DFT results

Crystal	Space group	System	Method	Average outward breathing displacement of the defect's nearest neighbours [Å]	Displacement d$_{max}$ of the most displaced host atom [Å]
Ta2WReS8	Pmm2	neutral S vacancy (next to 2 Ta and 1 W), 24-atom cell	PBE+D3(BJ)	-0.081	0.112
Y$_2$PF$_3$	#65	neutral vacant fluorine site (site 1 of 2), 24-atom host supercell	r2SCAN meta-GGA	0.125	0.174